Computed values

MgCp2 adsorbed on bare monoclinic HfO2(-111) (molecularly adsorbed at 0.76 per nm²) was studied in r²SCAN+rVV10 (remark: partly dissociated, with a bond stretched by over 18%), where its shortest adsorbate–surface C–Hf distance equals 2.54 Å, its shortest adsorbate–surface Mg–O distance equals 1.99 Å, its largest change in Mg–C bond distance upon adsorption equals 1.658 Å, its largest change in C-C bond length on adsorption equals -0.033 Å and its largest change in C–H bond distance upon adsorption equals 0.013 Å.